First-principles data

GaN, gallium-site vacancy, net charge -2, electron spin 1/2, roughly Cs local symmetry / HSE06 / total spin population on the Ga atoms: -0.01 electrons / total spin population on the N atoms: 1.01 electrons
monoclinic ZnGaInO4 (space group P2/m), hydrogen in an interstitial position paired with an oxygen self-interstitial, S = 1/2 center in charge state 0, symmetry close to C1, host with ordered rows of Ga and Zn / r²SCAN on HSE06 geometries (remark: this charge is never the stable one) / total spin population on the Ga atoms: -0.01 electrons / total spin population on the H atoms: 0.00 electrons / total spin population on the In atoms: 0.00 electrons / total spin population on the O atoms: 0.98 electrons / total spin population on the Zn atoms: 0.02 electrons